First-principles data

According to r2SCAN+DMFT at 600 K with a fixed double counting, paramagnetic, with an assumed rate for phonons, fct CoPt (double counting: fixed, bands: r2scan, kelvin: 600) has a DMFT-calculated specific electrical resistance at 600 K of 31 μΩ cm.